Simulation summary

compound; symmetry; system; method; remark; result; experiment
InGa2Al3N6; P3m1; Si substituting for Ga (site 1 of 2), 16.7% Si; DFT-PBEsol; -; "lattice constant a 3.182 Å; lattice constant c 15.74 Å; mean distance from the doped site to its 4 nearest neighbours 1.785 Å; change in volume per atom -0.412 %"; -
WO3 (tungsten oxide); P-421m; N dopant on an O site (next to 1 W), doped with 8.33% nitrogen; DFT-PBEsol; -; "net spin moment of the cell 1 μB; largest spin moment on one atom 0.507 μB"; -
Pd3IrPt2Ge3 (palladium iridium platinum germanide); Pm; -; PET-OMat-S (machine-learned potential); -; volume 15.6 Å³/atom; -
WNbS2Se2; P3m1; Sb dopant on a Se site (next to 3 Nb), doped with 12.5% antimony; PBE+D3(BJ); -; density of states within about 0.4 eV of the Fermi level 0.341 states/eV per atom; -
NbW3S8 (niobium tungsten sulfide); Pmm2; neutral Li interstitial, supercell of 24 atoms; r2SCAN+D3(BJ); -; largest shift of a host atom 0.087 Å; -
MgCdZnO3 (magnesium cadmium zinc oxide); P3m1; Cl dopant on an O site (site 5 of 6), 1 of 18 replaced; DFT-PBEsol; doubtful; substitution energy 1.70 eV; -
MoSiC2; P-4m2; B dopant on a C site, doped with 12.5% boron; DFT-r2SCAN; -; density of states within about 0.4 eV of the Fermi level 0.533 states/eV per atom; -
zinc-blende AlP; F-43m; neutral P vacancy, 54-atom cell; DFT-r2SCAN; -; "calculated widest gap near the Fermi level 1.273 eV; calculated gap between filled and empty levels 0.000 eV"; undoped AlP (F-43m): band gap = 2.52 eV